{"formula": "Zn2AsI", "sg": "No. 160", "case": "biaxially strained by +1% in the (0001) plane", "xc": "PBEsol", "lattice strain Δd/d_0 of the (0001) planes [%]": -0.588}
{"formula": "Ir5B4", "sg": "P63/mmc", "case": "+3% biaxial strain in the (0001) plane", "xc": "PBEsol", "lattice strain Δd/d_0 of the (0001) planes [%]": -4.371}